Simulation summary

We ran r²SCAN on a neutral vacant W site (Va_W) in cubic RuTa2W (No. 225) (vs. pure elements, 32 atoms/cell) and found that its E_f is 1.9 eV.
We ran HSE06 on rhombohedral Ge4SSe4Sn (No. 160) and found that its atomic volume is 24 Å3/atom.
When TaW2Mo2 (R-3m) is calculated with HISS, the calculated band gap is 0.0 eV.
When cubic BHfIr6Zr (No. 216) is calculated with WC (remark: doubtful: it includes the strain energy of another functional's geometry), the E_form is -0.8 eV atom⁻¹.
When a (110)-oriented monoclinic RbSTl surface (No. 12) (16.8 Å thick layer) is calculated with PET-OMat-S+D3(BJ) (machine-learned potential), the surface energy γ is 0.3 J/m2.
We ran HSE06 on Al substituting for Sn (Al_Sn) (6-fold site) in rhombohedral P2SbSn4 (No. 166) (site fraction 1/16) (remark: doubtful: it includes the strain energy of another functional's geometry) and found that its energy of substitution is -0.1 eV.
We ran r2SCAN+SOC on Pb substituting for In in ScIn2Hf4N7 (C2/m) (1 in 4) (remark: doubtful: it includes the strain energy of another functional's geometry) and found that its energy of substitution is 1.9 eV.
When Fe substituting for Ni (site 1 of 2) in TiCoNi6 (P4/mmm) (1 in 24) is calculated with r²SCAN, the density of states within about 0.4 eV of the Fermi energy is 0.780 states/eV per atom, the spin polarisation in the vicinity of the Fermi level is -66.50 %, the total magnetization of the cell is 18.75 Bohr magnetons and the largest local spin magnetic moment μ_spin is 2.771 Bohr magnetons.
We ran HSE06 on rhombohedral GaO2V (No. 166) and found that its density of states within about 0.2 eV of the Fermi energy is 0.402 states/eV per atom and its average Fermi velocity is 4.376 10⁵ m/s.
When trigonal F6LiPdRb (No. 149) is calculated with HSE06, the a-axis length is 5.277 angstrom and the cell parameter along the c axis is 6.185 angstrom.
When the (010) surface of Na2UO3 (C2/m) (5.1 Å film) is calculated with optB86b-vdW+U+SOC, the total magnetic moment per atom is 0.3 μ_B/atom.
We ran r2SCAN+D4 on In substituting for Mg (In_Mg) in monoclinic MgS2SeZn2 (No. 8) (site fraction 1/6) (remark: doubtful: the moment doesn't fit the electron count, so bands are partly filled on this k-mesh) and found that its calculated maximum gap around the Fermi energy is 1.865 eV and its calculated occupied-unoccupied gap is 0.000 eV.
When vanadium substituting for Pb in rocksalt PbTe (No. 225) (site fraction 1/16) is calculated with HSE06 (remark: doubtful: it includes the strain energy of another functional's geometry), the energy of substitution is -0.4 eV.
We ran CAM-B3LYP on In substituting for Pd (In_Pd) in orthorhombic ClF3K2Pd (No. 38) (site fraction 1/4) and found that its calculated maximum gap around the Fermi energy is 6.038 eV, its calculated occupied-unoccupied gap is 6.038 eV, its total magnetization of the cell is 1 Bohr magnetons and its largest local spin magnetic moment μ_spin is 0.825 Bohr magnetons.
When the (11-20) surface of Sc4PtCu2Al (R-3m) (6.9 Å film) is calculated with r²SCAN, the average nearest-neighbour interatomic distance is 2.717 angstrom, the extent of the slab's atomic coordinates along the surface normal is 5.103 angstrom and the shortest interatomic distance d_min is 2.589 angstrom.
We ran PBEsol on trigonal IrRu3 (No. 156) (remark: doubtful: the k-mesh, or the interpolation on it, may be too coarse) and found that its density of states within about 0.4 eV of the Fermi energy is 0.804 states/eV per atom.